First-principles data

## B4 zinc(II) oxide, Zn vacancy, charge 0, spin 1, about Cs symmetry, nucleus: O with 4 Zn at 1.96 to 1.98 Å, 3.02 Å from the atom with the most spin, mean of 2 alike
r²SCAN on HSE06 geometries results
remark: in a test radical the isotropic part was over 25% off the all-electron value
isotropic hyperfine parameter a for ¹⁷O: -1.89 MHz
oxygen-17 anisotropic hyperfine constant b, defined by A∥ = a + 2b: -3.22 MHz

## HfF4(100), reaction Hf(py)* + 4 F* → Hf vacancy + HfF4(py)(g) (py = pyridine) at a top Hf atom (originally bonded to 6 F), 1.52 nm² cell
rev-vdW-DF2//r²SCAN+rVV10 results
remark: not checked against measurements
etch product desorption energy: 3.29 eV

## an intermediate of the gas-phase ligand exchange MoO2Br2 + BH3 → MoH(O)2Br + BH2Br, singlet, with both the old and the new bonds
ωB97X-D3(BJ) results
molar entropy at 298 K and 1 bar referenced to the isolated reactants: -149.3 J/(mol K)
Mo–B distance for the extra bond between the two reactants: 2.37 angstrom
Mo-B MBO (additional reactant–reactant bond): 0.33
Mo–H distance for the extra bond between the two reactants: 2.17 angstrom
Mo-H MBO (additional reactant–reactant bond): 0.16
sum of Hirshfeld charges on the atoms of the first reactant: 0.15 e

## gas-phase conversion of IrH(CO)4 to Ir(NH2NH)(CO)4 via protonolysis by N2H4 with release of H2
ωB97M-V//ωB97X-D3(BJ) results
remark: this method missed its lab check on transition metals' reaction enthalpies; a species has a lower, rearranged form
heat of reaction ΔH at 298 K: 104.5 kJ mol⁻¹
reaction free energy ΔG at 100 °C and 1 bar: 117.9 kJ mol⁻¹
reaction free energy ΔG at 200 °C and 1 bar: 121.3 kJ mol⁻¹
reaction free energy ΔG at 300 °C and 1 bar: 124.4 kJ mol⁻¹
reaction free energy ΔG at 400 °C and 1 bar: 127.2 kJ mol⁻¹

## bare Ru(0001) slab, reaction Ru(tmm)(CO)3 → C7H5O3Ru* + H* (by C-H scission; Ru(tmm)(CO)3 = tricarbonyl(trimethylenemethane)ruthenium) at a full inhibitor layer of N,N-dimethylaniline (bound by PhNMe2 → C8H10N* + ½ H2; 1.9 per nm²), 1.57 nm² periodic slab, gas held at 10 Pa
transition-state theory on optB88-vdW//r²SCAN+rVV10 results
remark: not checked against measurements; the inhibitors move aside, over an unknown barrier; with estimated vibrations
decadic logarithm of the rate coefficient in s⁻¹ for reaction out of the adsorbed state at 250 °C: -4.3

## reaction CH3C(O)CHC(CH2)O* + O* → CH2C(O)CHC(CH2)O* + OH* on the Rh(211) surface
r²SCAN+rVV10//rev-vdW-DF2 results
remark: the same calculation in rev-vdW-DF2 missed its lab check; the barrier may be too low, as DFT didn't follow the whole path; the slab's lower magnetic state isn't used
reaction barrier referenced to the separately adsorbed reactants: 0.95 eV

## 4H-SiC (P63mc) with Sb on 2.08% of the C sites (1.0×10²¹ cm⁻³), periodic array of neutral dopants, site beside 4 Si (hexagonal), at the undoped r2SCAN lattice, site symmetry 3m, no spin-orbit coupling
r2SCAN results
remark: not checked against measurements; another form is close in energy, and other methods may prefer it
ratio of doped to pristine band group velocity at the Fermi level, with supercell folding corrected for: 0.99
unfolded spectral weight at the Fermi wave vector kF: 92 %
Sb contribution to the band at the Fermi level: 4.2 %
projected weight of the undoped band on the atom to be replaced, at the Fermi surface: 0.4 %

## bare TiN(100) versus amorphous Al2O3 with 7.2 OH per nm², initial uptake of bis(tert-butylimido)bis(dimethylamido)molybdenum after the inhibitor butanal (100 Pa; a layer with a one-molecule gap in each cell wherever it stays), precursor at 10 Pa
transition-state theory on rev-vdW-DF2//r²SCAN+rVV10 (no better than guessing on published processes) results
remark: this method missed its lab check on sticking probabilities; first steps on ideal surfaces, not a film's selectivity; one patch of a glass that a learned potential made; the limits are for a further step that takes 1 s or no time; the slab has a lower form; this approach missed its lab check on selectivity; uptake on Al2O3 is rough; uptake on TiN(100) is rough
log₁₀ of uptake rate on TiN(100) over Al2O3 (lower limit, 250 °C): -29.5
log₁₀ of uptake rate on TiN(100) over Al2O3 (lower limit, 350 °C): -26.8
upper-bound log10 uptake-rate ratio TiN(100)/Al2O3 at 250 °C: -28.2
upper-bound log10 uptake-rate ratio TiN(100)/Al2O3 at 350 °C: -23.5

## tantalum(V) nitride (space group Cmcm, No. 63), interstitial Ni atom
r2SCAN results
remark: a lower state may be missing
on-site magnetic moment of Ni in the +2 charge state, integrated over the PAW sphere: 1.46 μB
on-site magnetic moment of Ni in the +1 charge state, integrated over the PAW sphere: 0.74 μB

## bare W(110) slab, inhibitor layer of HCOOH (bound by HCOOH → CHO2* + ½ H2), in-plane cell area 1.48 nm²
r²SCAN+rVV10 results
remark: this method missed its lab check on layers' densities and losses
reaction energy per added molecule from 0 to 0.7 per nm²: -2.18 eV
reaction energy per added molecule from 0.7 to 1.3 per nm²: -2.26 eV
reaction energy per added molecule from 1.3 to 2 per nm²: -2.31 eV
reaction energy per added molecule from 2 to 2.7 per nm²: -2.29 eV
reaction energy per added molecule from 2.7 to 4 per nm²: -2.35 eV
reaction energy per added molecule from 4 to 4.7 per nm²: -2.42 eV

## gaseous AuCl2⁻, singlet, anion of: gold dichloride
ωB97X-D3(BJ) results
distance from central Au to ligand Cl: 2.295 angstrom
Cl–Au–Cl angle: 180 °

## gas-phase dissociative electron attachment e⁻ + GaMe2(OPh) → GaMe2⁻ + OPh
B2GP-PLYP-D3(BJ)//ωB97X-D3(BJ) results
remark: not checked against measurements; spin-contaminated
0 K thermochemical threshold energy: 2.80 eV

## A15 Ta3Sn, r2SCAN-optimized geometry
r²SCAN + Boltzmann transport with a constant mean free path results
remark: this method missed its lab check
apparent Hall density at T = 295 K based on the magnitude of the average RH: 1.87 ×10²² cm⁻³
Hall mobility at 295 K divided by the mean free path in nm: 3.07 cm2/V·s

## silicon replacing one cobalt atom 4.3 Å beneath the CoSi(100) surface terminated by cobalt and silicon
BEEF-vdW on rescaled rev-vdW-DF2 geometries results
remark: the same calculation in rev-vdW-DF2 missed its lab check on pure metals; the clean slab may be magnetic
energy to replace one cobalt atom with silicon, using solid silicon and ferromagnetic solid cobalt as reservoirs: 2.54 eV

## cubic aluminum arsenide, In substituting for Al, neutral defects, 1 × 10²⁰ cm⁻³, 300 K, RTA
PBEsol (partly with r²SCAN force constants) + T-matrix and Boltzmann transport results
remark: the same calculation in r2SCAN missed its lab check
frequency at which the cumulative κL reaches 50% of its total: 2.3 THz
MFP below which phonons contribute 50% of the lattice thermal conductivity: 140 nm

## P-4m2 phase of Si3Ge in which aluminum substitutes for 4.17% of the silicon atoms (1.5×10²¹ dopants per cm³), ordered alloy, periodic array of neutral dopants, site beside 2 Si and 2 Ge, at the undoped r2SCAN lattice, site symmetry mm2, no spin-orbit coupling
HSE06 on r²SCAN geometries results
remark: this method missed its lab check; another form is close in energy, and other methods may prefer it
calculated change in the gap between the host-like VBM and CBM on doping: -0.120 eV

## bare RuAl(110), F atom (bonded to Al and Ru of the surface) of reacted SF4 (split into FS (on Ru), F (on Al) and 2 × F (on Al and Ru)), coverage 1.00 per nm²
RPBE ΔSCF on r²SCAN+rVV10 geometries results
remark: its lab check passed, but had no case like this; other products may be lower
F 1s core-level binding energy relative to EF (calibrated against one experimental peak): 684.11 eV

## antiparallel bilayer of MgCl2 on H-MoTe2 sliding from AbA BaC to AbA CbA stacking, stacking order: bottom → top, anions: uppercase, in-plane lattices: strained to match
rev-vdW-DF2 results
remark: not checked against measurements
a: 3.558 angstrom
change in the electrostatic potential step (top vacuum minus bottom vacuum): 21.9 mV
switchable P_2D (half the absolute change in vertical dipole per area): 0.097 pC/m

## Si(111) surface with each topmost Si atom bonded to one H atom, etch step (*Si)3Si(NH2) + H2O(g) → (*Si)2Si(NH2)(OH) + *SiH (H2O breaking the Si-Si back bond), A_cell = 1.15 nm²
HSE06-D3(BJ)//r²SCAN+rVV10 with a ωB97M-V cluster correction results
remark: not checked against measurements
pre-reaction adsorption energy (negative = favorable): -0.25 eV
ΔE (separated reactants → product): -0.07 eV

## atomic F adsorbed on amorphous SiO2 with 2.1 OSiMe3 and 2.1 OH per nm², coverage 0.69 per nm², reacted: on 1 Si, CH3 came loose from the slab, and in the surface 1 Si-C bond opened
rev-vdW-DF2//r²SCAN+rVV10 results
remark: not checked against measurements; one small patch, and a learned potential made the glass; the surface is metastable, as it has a lower form; other products may be lower
energy of reactive adsorption from the gas phase, negative for exothermic adsorption: -3.25 eV

## Pt7Cu (space group Fm-3m, No. 225), r2SCAN-optimized geometry
PBEsol results
vF (Fermi-surface average): 5.28 ×10⁵ m/s

## the gas-phase reaction Fe(CO)4(thf) → Fe(CO)3(thf) + CO, thf: tetrahydrofuran
a collision-limit estimate on ωB97M(2)//PBE0-D3(BJ) results
remark: not checked against measurements; far from the other functionals; a ground state's spin is unsure
log10 of an upper bound on the high-pressure rate constant in s⁻¹ at 200 °C: -2.4
log10 of an upper bound on the high-pressure rate constant in s⁻¹ at 300 °C: 1.5
log10 of an upper bound on the high-pressure rate constant in s⁻¹ at 400 °C: 4.1

## gaseous TaEt⁻, anion of: ethyltantalum
ωB97M-V//ωB97X-D3(BJ) results
multiplicity of the most stable spin state: 4

## (100) surface of TiN, initially bare, with 16.8 fluorine atoms added per square nanometer, recoil ejection of F from the surface, topmost F, bonded to 1 surface Ti atom, initial velocity along the outward normal, 0.71 nm² supercell, T = 0 K
r²SCAN molecular dynamics results
remark: not checked against measurements; the fragment may still share charge with the slab where its flight was stopped; from the kinematics of one elastic head-on hit from behind, so not a sputtering threshold
lowest helium-ion bombardment energy capable of producing the threshold recoil: 10.1 eV
lowest neon-ion bombardment energy capable of producing the threshold recoil: 5.82 eV
lowest argon-ion bombardment energy capable of producing the threshold recoil: 6.65 eV
lowest krypton-ion bombardment energy capable of producing the threshold recoil: 9.65 eV
lowest xenon-ion bombardment energy capable of producing the threshold recoil: 13.2 eV
electron beam energy at the knock-on threshold: 48.1 keV

## amorphous HfO2 with 6.7 OH per nm², reaction O-[C4H12NSi]* + HfCp2Cl2 → O-Hf(C5H5)2Cl* + [C4H12NSi]Cl (HfCp2Cl2 = dichlorobis(cyclopentadienyl)hafnium) at a full inhibitor layer of bis(dimethylamino)dimethylsilane (bound by SiMe2(NMe2)2 + H* → SiC4H12N* + C2H7N; 1.7 per nm²), less one molecule per cell,, 1.19 nm² cell
r²SCAN+rVV10 results
remark: an unconfirmed saddle; one patch of a glass that a learned potential made
length of the reacting Si–Cl bond in the transition-state structure: 2.16 angstrom
length of the reacting Hf–O bond in the transition-state structure: 2.02 angstrom
length of the reacting Si–O bond in the transition-state structure: 2.16 angstrom
length of the reacting Hf–Cl bond in the transition-state structure: 3.15 angstrom

## adsorbed SiF2N(CH3)2 on Ni/Si-terminated NiSi(111)
RPBE//rev-vdW-DF2 results
remark: the same calculation in rev-vdW-DF2 missed its lab check
E_form relative to CH4, NH3, SiH4, HF and H2 gases: -0.94 eV

## amorphous oxide with a metal composition of In:Ga:Zn = 1:3:2, Zn atom (bonded to 4 O; 3.18 Å from the defect) at an O vacancy holding one H (charge -1; as H on metal; the missing O was bonded to 1 In, 1 Ga and 1 Zn; nearest metals Zn at 1.5 Å, Ga at 1.6 Å, In at 2.4 Å, Ga at 3.1 Å and Zn at 3.3 Å)
r2SCAN results
remark: not checked against measurements; a learned potential made the glass; the structure isn't a minimum in HSE06; metals trap two of the electrons, and in HSE06 such forms are almost never as stable as charge +1; without the cell's charged background, about 0.2 eV higher per unit of positive charge; with the core hole its sign may differ
Zn 1s BE shift (initial state only) vs. mean Zn BE of the defect-free film: 0.09 eV
Zn 1s binding energy shift in the initial-state approximation, relative to the same atom without the defect: 0.10 eV

## amorphous oxide with a metal composition of In:Ga:Zn = 10:1:1, O atom (bonded to 3 In; 3.03 Å from the defect) at an O vacancy (charge 0; the missing O was bonded to 3 In; nearest metals In at 1.9 Å, In at 2.0 Å, In at 2.3 Å, In at 3.5 Å and In at 3.8 Å)
r2SCAN results
remark: not checked against measurements; a learned potential made the glass; it may ionize in a larger cell; with the core hole its sign may differ
O 1s BE shift (initial state only) vs. mean O BE of the defect-free film: 0.03 eV
O 1s binding energy shift in the initial-state approximation, relative to the same atom without the defect: 0.01 eV

## GaN (space group P63mc) doped with 2.7×10²¹ cm⁻³ Mg (6.25% of the Ga sublattice), periodically repeated neutral dopants, lattice constants fixed at the undoped r2SCAN values, no SOC
HSE06 on r²SCAN geometries results
remark: not checked against measurements
impurity scattering potential for holes (rms matrix element times cell volume) at q = 0.61 Å⁻¹ and 0.17 eV from the valence band edge: 34 eV Å³

## encounter complex in the gas-phase protolytic reaction of MoO2Cl2 with CH3OH yielding MoO2(CH3O)Cl and HCl, in the singlet electronic state
r²SCAN-D4//ωB97X-D3(BJ) results
remark: not checked against measurements
298 K enthalpy referenced to the isolated reactants: -44.4 kJ mol⁻¹

## Ca-Si co-doped wurtzite GaN with 8.33% Ca and 8.33% Si on the cation sites, (0001) film, -2% epitaxial strain, one Ga40Ca4Si4N48 SQS supercell, single-domain state
r²SCAN+rVV10 results
remark: not checked against measurements
elastic stiffness C11: 350 GPa
elastic stiffness C12: 152 GPa
elastic stiffness C13: 113 GPa
elastic stiffness C33: 383 GPa
elastic stiffness C44: 76 GPa

## Na-B co-doped wurtzite ZnO with 4.17% Na and 4.17% B on the cation sites, stress-free, Zn44Na2B2O48 SQS supercell, one configuration
r²SCAN+rVV10 results
average Bader charge of Zn: 1.29 e
average Bader charge of Na: 0.85 e
average Bader charge of B: 2.41 e
average Bader charge of O: -1.32 e